Computed values

WC gives hexagonal Ni7Cu2 in P-62m, no. 189 a density of states within about 0.2 eV of the Fermi level of 1.622 states/eV per atom, a spin polarisation near the Fermi level of -74.76 % and a largest spin moment on one atom of 0.667 μB. HSE06+D3 gives C14H8Fe2N6O4S4 in P-1 (at 6 GPa) a longest distance from Fe to its first shell of neighbours of 1.750 Å and a change in volume of -22.40 %. In experiments on unstrained AgAlSe2 (chalcopyrite, I-42d), the band gap is 2.55 eV. DD-RSH-CAM predicts that chalcopyrite silver aluminum diselenide (+1% biaxial strain in the (001) plane, other dimensions held) has a calculated band gap of 2.62 eV. HSEsol predicts that AlSe2 in P1 has a calculated band gap of 1.92 eV. PBEsol gives trirutile-type magnesium ditantalate (+3% uniaxial strain along [110], other dimensions held) a hole mass (harmonic mean over directions) of 2.172 m_e, an energy relative to the unstrained cell of 11.68 meV/atom and a uniaxial stress, positive in tension of 10.54 GPa. SevenNet-0 (machine-learned potential) gives rhombohedral Tl3WO3F3 in R3, no. 146 an elastic constant C11 of 36.84 GPa, an elastic constant C12 of 32.55 GPa, an elastic constant C13 of 23.70 GPa, an elastic constant C33 of 27.60 GPa and an elastic constant C44 of 7.45 GPa. HSE06 predicts that Ru2Ir3Ag3 in Pmm2 (remark: doubtful: it includes the strain energy of another functional's geometry) has a formation energy of 0.53 eV per atom. PBEsol predicts that BaPdBiO6 in P312 has a volume of 16.0 Å³ per atom. HSE06 predicts that tetragonal Lu2Cu2S5 in P42/m, no. 84 has a formation energy of -1.14 eV per atom. PBEsol gives rhombohedral Mg2ZrPbO6 in R3, no. 146 (+1% biaxial strain in the (0001) plane) a calculated smallest direct gap of 2.295 eV. PBEsol predicts that orthorhombic VFeIrNi in Pmmm, no. 47 (+0.5% biaxial strain in the (001) plane) (remark: doubtful) has a volume of 12.0 Å³ per atom. PBEsol+DMFT gives orthorhombic Fe5In in Cmmm, no. 65 a largest lasting moment of a d shell in the paramagnet of 2.224 μB and a largest instantaneous moment of a d shell of 2.558 μB.